Simulation summary

Formula & Symmetry & Case & Functional & Remark & Result \\
\hline
monoclinic HfO₂, space group P21/c, doped with neodymium (6.25% of cation sites) and containing 1.56% compensating oxygen vacancies & - & epitaxial constraint: polar phase (001), biaxial strain -2%, orientation of lowest energy for this phase, 1 SQS, Hf₃₀Nd₂O₆₃ & DFT-PBEsol & not checked against measurements & pseudocubic short-axis length 4.940 Å; second-longest pseudocubic lattice parameter 5.149 Å; maximum pseudocubic lattice parameter 5.359 Å \\
gas-phase dissociative ionization e⁻ + AlMeCl → AlMe + Cl⁺ + 2 e⁻ & - & - & B2GP-PLYP-D3(BJ)//ωB97X-D3(BJ) & not checked against measurements & 0 K thermochemical limit for the reaction 16.51 eV \\
ZrO₂:Y,Ce (P21/c monoclinic), Y on 12.5% and Ce on 6.25% of cation sites, compensating vacancies on 3.12% of O sites & - & relaxed lattice parameters and positions (zero stress), one Zr₂₆Y₄Ce₂O₆₂ SQS, no configurational averaging & DFT-PBEsol & not checked against measurements & one third of the trace of the optical dielectric tensor 5.21 \\
cubic BN & - & oxygen interstitial defect, q = +1, S = 1/2, n_def = 1 × 10²⁰ cm⁻³, no scattering by free electrons or holes & PBEsol (partly with r2SCAN force constants) + T-matrix and Boltzmann transport & the same calculation in r2SCAN missed its lab check on dopants that give free carriers; the defect's scattering is probably a little low; leaves out scattering by the defect's spin or reorientation; from a small supercell, whose images affect the defect strongly & lattice thermal conductivity (T = 300 K, boundary mean free path Λb = 20 nm) 57.6 W/mK; lattice thermal conductivity (T = 300 K, boundary mean free path Λb = 100 nm) 141 W/mK; lattice thermal conductivity (T = 300 K, boundary mean free path Λb = 1000 nm) 270 W/mK \\
ZrHfO₄ & Pc, no. 7 & complex formed by a hydrogen interstitial defect and a vacant zirconium site, -3 charge state, polar o-phase, Hf and Zr ordered on alternate (001) planes & DFT-r2SCAN & such values missed their lab check & initial-state O 1s BE shift vs. pristine bulk (one atom, 2.9 Å from defect center) -1.03 eV; initial-state O 1s BE shift vs. pristine bulk (one atom, 3.1 Å from defect center) -0.42 eV; initial-state O 1s BE shift vs. pristine bulk (one atom, 3.3 Å from defect center) -0.39 eV; initial-state O 1s BE shift vs. pristine bulk (one atom, 3.4 Å from defect center) -0.32 eV; initial-state O 1s BE shift vs. pristine bulk (one atom, 3.7 Å from defect center) -0.37 eV \\
gas-phase reaction ZrCp(OiPr)3 → ZrCp(OiPr)2 + OiPr & - & - & a collision-limit estimate on ωB97M-V//PBE0-D3(BJ) & not checked against measurements & upper-bound log10 k(p→∞) at 200 °C, with k in s⁻¹ -29.7; upper-bound log10 k(p→∞) at 300 °C, with k in s⁻¹ -20.9; upper-bound log10 k(p→∞) at 400 °C, with k in s⁻¹ -14.8 \\
indium-doped wurtzite AlN (16.7% of cation sites) & - & relaxed lattice parameters and positions (zero stress), one Al₄₀In₈N₄₈ SQS, no configurational averaging & DFT-HSE06 & the same calculation in r2SCAN+rVV10 missed its lab check & thickness coupling coefficient kt² 5.7 % \\
gas-phase reaction AsH2Ph → AsH + C6H6 & - & - & PBE0-D3(BJ) & not checked against measurements & enthalpy of reaction at 298 K 127.1 kJ/mol; reaction entropy at 298 K and 1 bar 124 J/(mol K) \\
amorphous WO₃ with 4.1 × 10¹⁴ OH/cm² (model of W native oxide) & - & reaction O-H* + Ru(EtCp)2 → O-Ru(EtCp)* + EtCpH (Ru(EtCp)2 = bis(ethylcyclopentadienyl)ruthenium) at a full inhibitor layer of acetic acid (bound by AcOH + OH* → C2H3O2* + H2O; 3.4 per nm²), less one molecule per cell,, simulation cell cross-section 1.46 nm² & rev-vdW-DF2//r2SCAN+rVV10 & not checked against measurements; from a constrained structure, not a true saddle; one patch of a glass that a learned potential made & transition-state energy referenced to the reactants at infinite separation 0.58 eV; inhibitor-induced shift in transition-state energy (inhibited minus uninhibited surface, each at its best site) 0.57 eV \\
amorphous In-Ga-Zn oxide (In:Ga:Zn = 10:1:1) & - & O atom (bonded to 4 In; 2.99 Å from the defect) at an O vacancy holding two H (charge +2; as one H on metal and a hydroxyl; the missing O was bonded to 2 In, 1 Ga and 1 Zn; nearest metals In at 2.1 Å, Zn at 2.2 Å, In at 2.2 Å, Ga at 2.4 Å and Ga at 3.7 Å) & DFT-r2SCAN & such values missed their lab check; a learned potential made the glass & ¹⁷O quadrupole coupling constant (C_Q) 1.88 MHz; EFG asymmetry parameter η 0.27 \\
Nb impurity at the Σ7 (21-30)[0001] symmetric tilt grain boundary in hexagonal close-packed Ru & - & 1 solute atom per 0.61 nm² & DFT-r2SCAN & not checked against measurements; the host has moments that may be an artifact & solute segregation energy at the fracture surface, lowest-energy site of both surfaces, relative to a substitutional site in bulk Ru (negative means attraction to the surface) -0.82 eV \\
gaseous Hf(iPr)(OMe)3 & - & name: isopropyltrimethoxohafnium & PBE0-D3(BJ)//ωB97X-D3(BJ) & not checked against measurements & first vertical ionization energy 7.96 eV; first adiabatic ionization energy 7.15 eV \\
GaSb & - & boron substitutional on gallium, uncharged & HSE06 (partly with r2SCAN force constants) + T-matrix and Boltzmann transport & the same calculation in r2SCAN missed its lab check & defect concentration giving ΔκL/κL,0 = −10% at 300 K 2.2e+19 cm⁻³; defect concentration giving ΔκL/κL,0 = −50% at 300 K 3.2e+20 cm⁻³ \\
Si & - & substitutional platinum atom, q = +1, S = 1/2, n_def = 1 × 10²⁰ cm⁻³, no scattering by free electrons or holes & HSE06 (partly with r2SCAN force constants) + T-matrix and Boltzmann transport & the same calculation in r2SCAN missed its lab check on dopants that give free carriers; leaves out scattering by the defect's spin or reorientation; rough, as its electronic state depends on the k-points & κL at 200 K 50.5 W/mK; κL at 400 K 35.2 W/mK; κL at 600 K 27.4 W/mK \\
P21/c monoclinic phase of HfO₂ with In dopants on 6.25% of cation sites and Ta co-dopants on 6.25% & - & relaxed lattice parameters and positions (zero stress), one Hf₂₈In₂Ta₂O₆₄ SQS, no configurational averaging & DFT (LDA) & - & ⟨ε^S⟩, static relative permittivity 18.0; ε_min^S (static, smallest principal value) 14.6; intermediate principal low-frequency dielectric constant at constant strain, ionic plus electronic 18.8; largest principal static dielectric constant at fixed strain 20.6 \\
a-InGaZnO₄ at a low density of 5.24 g/cm³ & - & O atom (of a hydroxyl; neighbours Ga at 1.84 Å (which has 4 O), Zn at 2.00 Å (4 O); H at 0.982 Å; 0.98 Å from the defect) at interstitial H (charge +1; as a hydroxyl; nearest metals Ga at 2.3 Å, Zn at 2.6 Å, Zn at 2.8 Å, Ga at 3.3 Å and In at 3.5 Å), spectral broadening 1 eV, measured ZnO peak used as the energy calibration standard & LAK with a full core hole on r2SCAN geometries & such values missed their lab check; a learned potential made the glass & leading-edge position of the O K-edge XAS at σ_abs = 0.25 Mb 533.97 eV; O K-edge XAS centroid (528–548 eV) 539.28 eV; energy position E_max of the only O K-edge XAS maximum 537.9 eV \\
1,3-dimethylimidazol-2-ylidene adsorbed on TiN(111), with a full layer of O in the places of the next N, and H on one O in three & - & coverage 1.08 per nm², reacted: C5H9N2 (with H from the surface, unbound) & vdW-DF2 & not checked against measurements; an idealized termination; other products may be lower & reaction energy for chemisorption from the gas, with reaction at the surface (negative = exothermic) -1.84 eV \\
β-Si3N4(0001) with 6.0 OH and 6.0 NH per nm², carrying the product of O-H* + Ru(tmm)(CO)3 → O-Ru(CO)3(tmm·H)* & - & reaction Ru(CO)3(tmm·H)* + H2 → RuH(CO)3* + tmm·H2, 10 Pa gas pressure, 1.50 nm² cell & transition-state theory on HSE06-D3(BJ)//r2SCAN+rVV10 & not checked against measurements; the slab has a lower form; with estimated vibrations & log k (base 10, k in s⁻¹) for the surface reaction from the adsorbed state at 250 °C -0.5 \\
gaseous AsMe2(SMe) & - & name: (methanethiolato)dimethylarsine & PBE0-D3(BJ)//ωB97X-D3(BJ) & not checked against measurements & first vertical ionization energy 8.27 eV; first adiabatic ionization energy 7.77 eV \\
gaseous Al(OMe)3⁻ & - & doublet, anion of: trimethoxoaluminium & ωB97X-D3(BJ) & the ion is at best metastable & q_Hirshfeld(Al) 0.22 e; Hirshfeld charge summed over the atoms of a single methoxo ligand -0.41 e; Hirshfeld spin population on the Al atom 0.75; Hirshfeld spin population of each OMe group 0.08 \\
In₂O₃:Y (Ia-3, [Y] = 9.5×10²⁰ cm⁻³, 3.12% of In sites) & - & neutral dopant in a periodic supercell, site coordinated by 6 O, undoped r2SCAN lattice parameters, site symmetry 2, without SOC & HSE06 on r2SCAN geometries & not checked against measurements; another form is close in energy, and other methods may prefer it & number of itinerant carriers in the host bands per dopant 0.00; calculated energy gap between the highest occupied and lowest unoccupied bands of the doped cell on the k-point mesh 2.687 eV \\
clean Si(001)-(2×1) with one subsurface Ge atom just below the reaction site & - & reaction AsH3(g) → AsH2* + H* (dissociative adsorption) at the two atoms of one dimer (bare Si and bare Si), periodic surface cell, 2.36 nm² & r2SCAN+rVV10 & - & new As-Si bond length in the product 2.38 Å; new H-Si bond length in the product 1.49 Å \\
pristine Ag(111) & - & ordered monolayer of the carboxylic acid C5H10O2 (R-COOH → RCOO* + ½ H2, R = butyl), packing density 3.97 molecules/nm², 2 per supercell & optB88-vdW on rev-vdW-DF2 geometries & not checked against measurements & monolayer formation energy per molecule from the uncoated substrate and the vapor (negative values favorable) -0.81 eV \\
the gas-phase dissociation SeO2F → SeO2 + F & - & - & ωB97M-V//ωB97X-D3(BJ) & not checked against measurements & bond dissociation energy (BDE) at 0 K 1.81 eV \\
the gas-phase ion-pair formation e⁻ + MoCl4(OiPr) → MoCl3(OiPr)⁺ + Cl⁻ + e⁻ & - & - & B2GP-PLYP-D3(BJ)//ωB97X-D3(BJ) & not checked against measurements & 0 K thermochemical limit for the reaction 6.68 eV \\
gas-phase dissociative ionization e⁻ + Zn(CH2Ph)Cl → Zn(CH2Ph)⁺ + Cl + 2 e⁻ & - & - & B2GP-PLYP-D3(BJ)//ωB97X-D3(BJ) & not checked against measurements & 0 K thermochemical limit for the reaction 11.13 eV \\
the gas-phase dissociation SiPh(OMe)3⁺ → Si(OMe)3⁺ + Ph & - & - & ωB97M-V//ωB97X-D3(BJ) & not checked against measurements & 0 K dissociation energy 1.94 eV \\
wurtzite GaN co-doped with Mg (12.5% of cation sites) and Si (12.5% of cation sites) & - & zero stress, one Ga₃₆Mg₆Si₆N₄₈ special quasirandom structure (SQS), single-domain & DFT (LDA) & the same calculation in r2SCAN+rVV10 missed its lab check & piezoelectric coefficient d33 3.4 pm/V; piezoelectric coefficient d31 -1.7 pm/V; piezoelectric coefficient d15 -3.6 pm/V; effective piezoelectric coefficient d33,f of a clamped film along c 2.50 pm/V \\
reaction Ir(chd)* + O* → Ir(cyclo[CH2CHCHCHCHCH])* + OH* on Ir(111) & - & chd: 1,3-cyclohexadiene & rev-vdW-DF2 & this method missed its lab check & transition-state energy relative to the separately adsorbed reactants 1.16 eV \\
CH₂CC* on Si-terminated TiSi₂(021) (C49 phase, cell with a < c < b) & - & - & r2SCAN+rVV10//rev-vdW-DF2 & the same calculation in rev-vdW-DF2 missed its lab check & formation energy w.r.t. CH₄(g) + H₂(g) 4.08 eV \\
Pca2_1 ZrO₂:(Al,Sc) with 3.12% Al and 3.12% Sc on the cation sublattice and 1.56% charge-compensating V_O on the O sublattice & - & relaxed lattice parameters and positions (zero stress), one Zr₃₀AlScO₆₃ SQS, no configurational averaging & DFT-HSE06 & not checked against measurements & Hill bulk modulus, BH 197 GPa; shear modulus (Voigt–Reuss–Hill average) 94 GPa \\
hydroxylated (101) surface of α-cristobalite SiO₂, 4.9 OH nm⁻², all single silanols & - & reaction O-GaMe2* + NH3 → O-GaMe(NH2)* + CH4 (co-reactant's ligand exchange; following O-H* + GaMe3 → O-GaMe2* + CH4; the grafted Ga is bonded to one O and one OH of the surface), periodic surface cell, 1.63 nm² & RPBE//r2SCAN+rVV10 & r2SCAN+rVV10 missed its lab check on barriers & activation energy with respect to the adsorbed reactant 1.42 eV; apparent barrier referenced to separated reactants 0.68 eV; backward barrier from the adsorbed products 1.07 eV \\